DFT results

Within optB88-vdW, a sheet of GeBiSbTe4 in R3m (1 layer) (remark: doubtful) is found to have an ionization potential of 5.35 eV. The (110) surface of rock-salt MgS in Fm-3m (3.7 Å film) was studied in PBEsol+D3(BJ), where its ionization potential equals 5.29 eV. Cd₂BeSSe₂(010) surface in Imm2, #44 (6.1 Å film) was studied in SCAN, where its ionization potential equals 5.41 eV. Within PBEsol, Mo₃KTe₃(0001) surface in P6₃/m, #176 (4.6 Å film) is found to have an ionization potential of 4.52 eV.